Simulation summary

Calculations on amorphous Fe54Co23P23 (at.%) with r2SCAN (remark: a learned potential made the glass) yield a harmonic heat capacity (100 K) of 0.247 J/(g K), a harmonic heat capacity (150 K) of 0.341 J/(g K), a harmonic heat capacity (200 K) of 0.393 J/(g K), a harmonic heat capacity (250 K) of 0.424 J/(g K), a harmonic heat capacity (300 K) of 0.442 J/(g K) and a harmonic heat capacity (400 K) of 0.462 J/(g K).
With r²SCAN+rVV10, we obtain for amorphous (Al2O3)0.438(ZrO2)0.266(La2O3)0.125(TiO2)0.172 (remark: a learned potential made the glass) a harmonic heat capacity (100 K) of 0.193 J/(g K), a harmonic heat capacity (150 K) of 0.312 J/(g K), a harmonic heat capacity (200 K) of 0.411 J/(g K), a harmonic heat capacity (250 K) of 0.489 J/(g K), a harmonic heat capacity (300 K) of 0.548 J/(g K) and a harmonic heat capacity (400 K) of 0.628 J/(g K).
With r²SCAN+rVV10, we obtain for amorphous La0.5Al0.4Hf0.1O0.926N0.416 (remark: a learned potential made the glass) a harmonic heat capacity (100 K) of 0.166 J/(g K), a harmonic heat capacity (150 K) of 0.241 J/(g K), a harmonic heat capacity (200 K) of 0.299 J/(g K), a harmonic heat capacity (250 K) of 0.342 J/(g K), a harmonic heat capacity (300 K) of 0.374 J/(g K) and a harmonic heat capacity (400 K) of 0.415 J/(g K).
With r²SCAN+rVV10, we obtain for amorphous (ZrO2)0.816(La2O3)0.117(TiO2)0.067 (remark: a learned potential made the glass) a harmonic heat capacity (100 K) of 0.176 J/(g K), a harmonic heat capacity (150 K) of 0.271 J/(g K), a harmonic heat capacity (200 K) of 0.344 J/(g K), a harmonic heat capacity (250 K) of 0.396 J/(g K), a harmonic heat capacity (300 K) of 0.433 J/(g K) and a harmonic heat capacity (400 K) of 0.479 J/(g K).
Calculations on amorphous Si0.67La0.2Zr0.13O1.051N0.566 with r²SCAN+rVV10 (remark: a learned potential made the glass) yield a harmonic heat capacity (100 K) of 0.189 J/(g K), a harmonic heat capacity (150 K) of 0.291 J/(g K), a harmonic heat capacity (200 K) of 0.377 J/(g K), a harmonic heat capacity (250 K) of 0.447 J/(g K), a harmonic heat capacity (300 K) of 0.504 J/(g K) and a harmonic heat capacity (400 K) of 0.588 J/(g K).
With r2SCAN, we obtain for amorphous Cu50Hf50 (remark: a learned potential made the glass) a harmonic heat capacity (100 K) of 0.151 J/(g K), a harmonic heat capacity (150 K) of 0.177 J/(g K), a harmonic heat capacity (200 K) of 0.189 J/(g K), a harmonic heat capacity (250 K) of 0.195 J/(g K), a harmonic heat capacity (300 K) of 0.198 J/(g K) and a harmonic heat capacity (400 K) of 0.201 J/(g K).
With r2SCAN, we obtain for amorphous Co44Fe16Ta15P25 (at.%) (remark: a learned potential made the glass) a harmonic heat capacity (500 K) of 0.343 J/(g K) and a harmonic heat capacity (600 K) of 0.348 J/(g K).
Calculations on amorphous C62Si38 at 2.567 g/cm³ with r²SCAN+rVV10 (remark: a learned potential made the glass) yield a harmonic heat capacity (100 K) of 0.172 J/(g K), a harmonic heat capacity (150 K) of 0.344 J/(g K), a harmonic heat capacity (200 K) of 0.507 J/(g K), a harmonic heat capacity (250 K) of 0.648 J/(g K), a harmonic heat capacity (300 K) of 0.766 J/(g K) and a harmonic heat capacity (400 K) of 0.941 J/(g K).
Calculations on amorphous (SnO2)0.507(Ga2O3)0.246(In2O3)0.246 with r²SCAN+rVV10 (remark: a learned potential made the glass) yield a harmonic heat capacity (100 K) of 0.169 J/(g K), a harmonic heat capacity (150 K) of 0.250 J/(g K), a harmonic heat capacity (200 K) of 0.313 J/(g K), a harmonic heat capacity (250 K) of 0.361 J/(g K), a harmonic heat capacity (300 K) of 0.396 J/(g K) and a harmonic heat capacity (400 K) of 0.440 J/(g K).
With r²SCAN+rVV10, we obtain for amorphous HfO2–ZrO2 (93 mol% HfO2, 7 mol% ZrO2) (remark: a learned potential made the glass) a harmonic heat capacity (500 K) of 0.327 J/(g K) and a harmonic heat capacity (600 K) of 0.338 J/(g K).
With r²SCAN+rVV10, we obtain for amorphous C85H15 (2.180 g/cm3) (remark: a learned potential made the glass) a harmonic heat capacity (100 K) of 0.135 J/(g K), a harmonic heat capacity (150 K) of 0.284 J/(g K), a harmonic heat capacity (200 K) of 0.455 J/(g K), a harmonic heat capacity (250 K) of 0.631 J/(g K), a harmonic heat capacity (300 K) of 0.804 J/(g K) and a harmonic heat capacity (400 K) of 1.11 J/(g K).
With r²SCAN+rVV10, we obtain for amorphous Si68Ba16Al10P6 oxide (remark: a learned potential made the glass) a harmonic heat capacity (500 K) of 0.756 J/(g K) and a harmonic heat capacity (600 K) of 0.802 J/(g K).
With r²SCAN+rVV10, we obtain for amorphous (La2O3)0.29(TeO2)0.71 (remark: a learned potential made the glass) a harmonic heat capacity (500 K) of 0.393 J/(g K) and a harmonic heat capacity (600 K) of 0.404 J/(g K).
Calculations on amorphous Si0.61Al0.15Mg0.13B0.11O0.764N0.651 with r²SCAN+rVV10 (remark: a learned potential made the glass) yield a harmonic heat capacity (100 K) of 0.220 J/(g K), a harmonic heat capacity (150 K) of 0.382 J/(g K), a harmonic heat capacity (200 K) of 0.525 J/(g K), a harmonic heat capacity (250 K) of 0.648 J/(g K), a harmonic heat capacity (300 K) of 0.751 J/(g K) and a harmonic heat capacity (400 K) of 0.904 J/(g K).
With r2SCAN, we obtain for amorphous Ni61Au22P17 (at.%) (remark: a learned potential made the glass; the alloy has partly unmixed) a harmonic heat capacity (500 K) of 0.287 J/(g K) and a harmonic heat capacity (600 K) of 0.289 J/(g K).
Calculations on amorphous (SiO2)0.684(Li2O)0.151(B2O3)0.105(La2O3)0.059 with r²SCAN+rVV10 (remark: a learned potential made the glass) yield a harmonic heat capacity (500 K) of 0.916 J/(g K) and a harmonic heat capacity (600 K) of 0.972 J/(g K).
Calculations on amorphous Si0.72Ca0.17B0.11O0.562N0.809 with r²SCAN+rVV10 (remark: a learned potential made the glass) yield a harmonic heat capacity (100 K) of 0.224 J/(g K), a harmonic heat capacity (150 K) of 0.374 J/(g K), a harmonic heat capacity (200 K) of 0.507 J/(g K), a harmonic heat capacity (250 K) of 0.621 J/(g K), a harmonic heat capacity (300 K) of 0.716 J/(g K) and a harmonic heat capacity (400 K) of 0.859 J/(g K).
Calculations on amorphous Si0.53Mg0.39La0.08O1.241N0.219 with r²SCAN+rVV10 (remark: a learned potential made the glass) yield a harmonic heat capacity (500 K) of 0.869 J/(g K) and a harmonic heat capacity (600 K) of 0.916 J/(g K).
With r²SCAN+rVV10, we obtain for amorphous B47N46C7 at 3.114 g/cm³ (remark: a learned potential made the glass; the glass is under strong stress) a harmonic heat capacity (100 K) of 0.0884 J/(g K), a harmonic heat capacity (150 K) of 0.229 J/(g K), a harmonic heat capacity (200 K) of 0.406 J/(g K), a harmonic heat capacity (250 K) of 0.591 J/(g K), a harmonic heat capacity (300 K) of 0.768 J/(g K) and a harmonic heat capacity (400 K) of 1.07 J/(g K).
With r²SCAN+rVV10, we obtain for amorphous (ZrO2)0.461(HfO2)0.416(La2O3)0.124 (remark: a learned potential made the glass) a harmonic heat capacity (100 K) of 0.146 J/(g K), a harmonic heat capacity (150 K) of 0.218 J/(g K), a harmonic heat capacity (200 K) of 0.272 J/(g K), a harmonic heat capacity (250 K) of 0.312 J/(g K), a harmonic heat capacity (300 K) of 0.341 J/(g K) and a harmonic heat capacity (400 K) of 0.377 J/(g K).
Calculations on amorphous Ge35Te46Se19 with r²SCAN+rVV10 (remark: a learned potential made the glass) yield a harmonic heat capacity (500 K) of 0.248 J/(g K) and a harmonic heat capacity (600 K) of 0.249 J/(g K).
With r²SCAN+rVV10, we obtain for amorphous (SiO2)0.667(P2O5)0.173(B2O3)0.16 (remark: a learned potential made the glass; the cells have voids) a harmonic heat capacity (500 K) of 1.00 J/(g K) and a harmonic heat capacity (600 K) of 1.08 J/(g K).
Calculations on amorphous Ta60Si20N20 (at.%) with r2SCAN (remark: a learned potential made the glass; some cells are partly ordered) yield a harmonic heat capacity (500 K) of 0.201 J/(g K) and a harmonic heat capacity (600 K) of 0.204 J/(g K).
With r²SCAN+rVV10, we obtain for amorphous Si0.77Y0.23O1.442N0.295 (remark: a learned potential made the glass) a harmonic heat capacity (100 K) of 0.223 J/(g K), a harmonic heat capacity (150 K) of 0.349 J/(g K), a harmonic heat capacity (200 K) of 0.455 J/(g K), a harmonic heat capacity (250 K) of 0.543 J/(g K), a harmonic heat capacity (300 K) of 0.615 J/(g K) and a harmonic heat capacity (400 K) of 0.722 J/(g K).